Calculated properties

At the vdW-DF3-opt2 level, KAg2 (10-10) (No. 194) (14.9 Å slab) shows a density of states within about 0.2 eV of the Fermi level of 0.308 states/eV per atom.